First-principles data

## dicesium pentasulfide (No. 19)
r2SCAN+rVV10 results
C44: 4.0 GPa
C55: 4.7 GPa
C66: 7.3 GPa

## AlGaP2S8 (No. 16)
r2SCAN+rVV10 results
C44: 5.6 GPa
C55: 6.2 GPa
C66: 0.0 GPa

## CuGeSc2 (No. 11)
r2SCAN results
C11: 178 GPa
C12: 55.3 GPa
C13: 62.0 GPa
C22: 178 GPa
C23: 72.4 GPa
C33: 127 GPa

## Ga8Ho3Rh3 (No. 71)
r2SCAN results
C11: 186 GPa
C12: 76.7 GPa
C13: 68.9 GPa
C22: 156 GPa
C23: 79.8 GPa
C33: 174 GPa

## B6Hf5 (No. 65)
r2SCAN results
C44: 203 GPa
C55: 221 GPa
C66: 204 GPa

## Au3BiGa2 (No. 59)
r2SCAN results
C44: 27.5 GPa
C55: 14.4 GPa
C66: 32.3 GPa

## Fe4Pt (No. 87)
r2SCAN results
C11: 307 GPa
C12: 122 GPa
C13: 162 GPa
C33: 268 GPa
C44: 122 GPa
C66: 81.2 GPa

## La4S8Y3 (No. 12)
r2SCAN+rVV10 results
C44: 26.5 GPa
C55: 28.6 GPa
C66: 29.9 GPa
C15: -1.2 GPa
C25: 0.1 GPa
C35: -0.7 GPa